First-principles data

With DFT (PBE), we obtain for half-Heusler TiCoSb (under biaxial strain of -1% in the (111) plane) an E_strained − E_unstrained of 2.636 meV per atom and an average in-plane normal stress (+ tensile, − compressive) of -2.471 GPa.
Calculations on orthorhombic PdAu in Imma with DFT (PBEsol) (remark: doubtful) yield an electronic density of states near the Fermi level (within about 0.4 eV) of 0.679 states/eV per atom.
With GLLB-SC, we obtain for ScAl4BN6 in P3m1 an electron band mass of 1.63 m_0.
Calculations on a two-dimensional (2D) nanosheet of ScCl3 (same cell size and shape as FeCl3) with LDA+U yield an electron affinity (EA) of 4.7 eV.
Calculations on Cu5FBr4 in I4/mmm (at 9 GPa) with r2SCAN meta-GGA yield a lattice parameter a of 8.188 angstrom, a crystallographic density Dx of 6.550 g/cm^3, an average nearest-neighbor distance ⟨dNN⟩ of 2.279 angstrom, a d_max from Br to its first coordination shell of 2.573 angstrom and a dilatation ΔV/V of -11.86 %.
With DFT (PBEsol), we obtain for rhombohedral LaSb5O12 in R-3m (under biaxial strain of +1% in the (0001) plane) an out-of-plane strain normal to (0001) of -0.649 %.
With DFT (PBEsol), we obtain for tetragonal Ti2Au in I4/mmm (P = 1.5 GPa) a lattice parameter a of 2.985 angstrom, a c-axis length of 11.08 angstrom, a crystallographic density Dx of 9.841 g/cm^3, an average nearest-neighbor distance ⟨dNN⟩ of 2.793 angstrom and a ⟨d⟩ from the Au site to its 12 NNs of 2.873 angstrom.
With rev-vdW-DF2, we obtain for HgBiS2 in P3m1 an electronic density of states near the Fermi level (within about 0.2 eV) of 0.418 states/eV per atom and an average vF of 4.345 10⁵ m/s.